Calculated properties

Q: What does rev-vdW-DF2 give for YIF [P4/nmm]?
A: The formation energy is -2.31 eV/atom.